Simulation summary

With r2SCAN, we obtain for CoCr2Ge (P4/mmm) (remark: doubtful: the cell is unstable against strain in DFT) an elastic stiffness c11 of 246.9 GPa, an elastic stiffness c12 of 297.2 GPa, an elastic stiffness c13 of 180.5 GPa, an elastic stiffness c33 of 365.2 GPa and an elastic stiffness c44 of 117.6 GPa.
With r2SCAN, we obtain for an atomically thin sheet of HfSn2Te6 a mean NN distance of 2.915 Å, a distance between the outermost atomic planes of 3.508 Å, an a-axis lattice constant of 3.962 Å, a b-axis length of 21.97 Å and a mean bond length between the Te site and its 3 nearest neighbours of 2.941 Å.
Calculations on Al3Hf2Ti2 (P6/mmm) (+1.5% [1-100] uniaxial strain) with r2SCAN yield an avg. transverse strain ε_T of -0.275 %.
Calculations on CoNiB (Aem2) with PET-OMat-S (machine-learned potential) yield a cell volume per atom of 8.7 Å³/atom.